According to r²SCAN, BaMg2H6 in P4/mmm has an energy separation ΔE to the next valence band of 0.59 eV.